Formula, System, Method, Remark, ⁶⁷Zn quadrupolar coupling constant C_Q [MHz]
underdense amorphous InGaZnO4 of density 4.75 g/cm³, "Zn atom (bonded to 4 O at 1.97 to 2.03 Å), quenched, defect-free, sample ID 4", LAK on r2SCAN geometries, "such values missed their lab check; a learned potential made the glass; the sign means little, as η is near 1", 19.0